First-principles data

bare (111)-oriented platinum surface, surface Pt atom (bonded to 9 Pt, and to C of the adsorbate; 0.2 Å above the adsorbate-free surface's top heavy atom; one of 2 alike) beside reacted AlEt3 (split into C2H5Al (on Pt) and 2 × C2H5 (on Pt)), coverage 0.94 per nm²; PBEsol ΔSCF on r2SCAN+rVV10 geometries (remark: its lab check passed, but had no case like this; other products may be lower); BE(Pt 4f7/2) relative to the Fermi edge with single-line experimental calibration: 71.41 eV; Pt 4f7/2 chemical shift referenced to the substrate's own Pt 4f7/2 line: 0.35 eV